DFT results

HfCo4Ge6 (I-42m) was studied in r2SCAN, where its formation enthalpy equals -0.2 eV per atom.
Within r2SCAN+rVV10, the neutral Al vacancy (site 1 of 8) in Al8P2As3Sb3 (Cm) (32-atom supercell, referenced to the pure elements) is found to have an E_form of 3.1 eV.
Within PBEsol, Pt2Ni5 (I4/mmm) is found to have a lattice constant a of 2.636 angstrom, a lattice constant c of 23.91 angstrom, a volumetric mass density of 13.67 g/cm^3, a mean distance to the closest neighbouring atom of 2.476 angstrom and a shortest interatomic distance d_min of 2.428 angstrom.
GaAl3As3Bi (R3m) was studied in HSE06, where its volumetric mass density equals 4.857 g/cm^3, its mean distance to the closest neighbouring atom equals 2.512 angstrom, its lattice constant a equals 8.272 angstrom, its lattice constant c equals 10.12 angstrom and its average nearest-neighbor distance around As (CN = 4) equals 2.495 angstrom.
A (11-20)-oriented surface of BeZn3S2Se2 (R3m) (5.7 Å thick film) was studied in HSE03, where its ionization potential equals 6.5 eV.
Within optPBE-vdW, Y-site Lu in La3YSb4 (Cmmm) (1/4 substitution) is found to have a D(E) averaged from about 0.4 eV below to about 0.4 eV above EF of 0.172 states/eV per atom.
A 2D sheet of La2SeF2Cl2 (R-3m) (N = 2 layers) was studied in MS-PBEl, where its hole eff. mass (directional harmonic avg.) equals 0.653 m_0.
A (100)-oriented surface of SnSe3 (P21/m) (11.1 Å thick film) was studied in HSEsol, where its ionization potential equals 5.0 eV.
La4Ag3Au (Pm) was studied in SevenNet-l3i5 (machine-learned potential), where its bulk modulus B0 equals 52 GPa.
Sb4SiSe7S (R3m) was studied in HSE06, where its average volume per atom equals 29 A^3/atom.
Within r2SCAN+D3(BJ), Bi-site Ge in demicheleite-(Cl) (bismuth sulfochloride) (1/8 substitution) is found to have a lattice constant a of 7.816 angstrom, a cell length b of 3.970 angstrom, a lattice constant c of 9.888 angstrom, a mean distance between the dopant and its 5 nearest neighbours of 2.684 angstrom and a relative change in volume per atom of -0.586 %.
Within PET-OMAD-S (machine-learned potential), IrRh4 (R-3m) (remark: without LO-TO splitting) is found to have an ω_max(Γ) of 236 cm^-1.
Within r2SCAN+D3(BJ), S-site P (site 1 of 5) in Cs2Ba3Cu2Sb2S10 (P-1) (1/20 substitution) (remark: doubtful: it includes the strain energy of another functional's geometry) is found to have a substitutional energy of 1.9 eV.
Within r2SCAN, GdInO3 (Pnma) is found to have a net magnetic moment μ of 1.4 Bohr magnetons per atom.
A (010)-oriented surface of La3In2 (Immm) (3.7 Å thick film) was studied in r2SCAN, where its D(E) averaged from about 0.2 eV below to about 0.2 eV above EF equals 1.846 states/eV per atom.
Within HSE06, Sn-site Sb in YRh2Sn (P63/mmc) (1/8 substitution) is found to have a substitutional energy of -0.4 eV.
Neutral Al on the Pt site in RhPtAl2 (Cmmm) (periodic cell with 32 atoms) was studied in r2SCAN, where its D(E) averaged from about 0.4 eV below to about 0.4 eV above EF equals 0.314 states/eV per atom.
A neutral Hf vacancy (site 5 of 5) in TiHf5NbC7 (Cm) (42-atom cell, from the pure elements) was studied in r2SCAN+D3(BJ) (remark: doubtful: it includes the strain energy of another functional's geometry), where its E_form equals 10.3 eV.
Within PBEsol, a neutral S interstitial in Hg4S2SeTe (Pmm2) (32-atom cell, from the pure elements) is found to have an E_form of 0.7 eV.
Neutral interstitial Se in Hf3Zr2S9Se (P3m1) (45-atom supercell, referenced to the pure elements) was studied in rVV10, where its E_form equals 1.7 eV.
N-site As (next to 3 Hf and 3 Sc) in Sc5Hf3N8 (R-3m) (1/16 substitution) was studied in HSE06, where its substitutional energy equals 5.1 eV.
Within r2SCAN, the neutral Sr vacancy in SrMg2N2 (P4mm) (30-atom supercell, referenced to the pure elements) is found to have an E_form of 4.1 eV.
In6Al2N4AsP3 (Cm) was studied in r2SCAN, where its alloy formation enthalpy from the Pm parent compounds In3AlN2As2 and In3AlN2P2 equals -0.688 meV/atom.
Within r2SCAN, the neutral Ge vacancy (next to 1 C) in Ge7C (P-43m) (periodic cell with 32 atoms) is found to have a D(E) averaged from about 0.4 eV below to about 0.4 eV above EF of 0.229 states/eV per atom.
Within r2SCAN, a (100)-oriented surface of Mo2CoNi (I4/mmm) (7.4 Å thick film) is found to have an electron work function of 4.3 eV.
Pd-site Cu (next to 4 Mn and 8 Pt) in MnPt4Pd3 (C2/m) (1/12 substitution) was studied in PBEsol, where its D(E) averaged from about 0.4 eV below to about 0.4 eV above EF equals 1.163 states/eV per atom, its near-EF spin polarization equals 19.65 %, its total magnetization of the cell equals 16.11 μB and its max. atomic spin moment ms equals 3.611 μB.
Within r2SCAN, a neutral interstitial Li atom in molybdenum(VI) oxide (MoO3) (Pnna) (periodic cell with 32 atoms) is found to have a maximum displacement of a host atom from its unrelaxed position of 0.334 angstrom.
Within MS-PBEl, a (010)-oriented surface of AgHg2InS4 (Cm) (4.1 Å thick film) (remark: doubtful: it includes the strain energy of another functional's geometry) is found to have a surface energy per unit area of 0.1 J/m2.
Within r2SCAN, LaCrF6 (Fm-3m) (remark: doubtful) is found to have an electron band mass of 1.98 m_0.
Sc7In (Fm-3m) was studied in PBEsol (remark: doubtful: the average over energy may be far from the value at the Fermi level itself, and can even change the other way), where its D(E) averaged from about 0.4 eV below to about 0.4 eV above EF equals 1.562 states/eV per atom.
Within LDA, Sn3SSe5 (P31m) is found to have a hole eff. mass (directional harmonic avg.) of 0.516 m_0.
Mg-site In in CsRbMg2Bi2 (P4mm) (1/8 substitution) was studied in HSE06, where its theoretical widest gap in the density of states around EF equals 0.284 eV and its theoretical HOMO-LUMO gap equals 0.000 eV.